First-principles data

Sn2GeSiO8 (Cmm2, orthorhombic) | r2SCAN-L | hole effective mass (harmonic mean over directions): 1.584 mₑ
TiZr2Se3S3 (P1) | rVV10 (remark: without LO-TO splitting) | top zone-centre optical mode: 305 1/cm
InV2 (I4/mmm, tetragonal), biaxial ε∥ = -3%, (001) plane | PET-MAD-S 1.6 (machine-learned potential) (remark: without LO-TO splitting) | top zone-centre optical mode: 356 1/cm
Cu2FeCa3O6 (C2/m, monoclinic) | DFT-LDA (remark: doubtful: it includes the strain energy of another functional's geometry) | formation energy: -2.23 eV/atom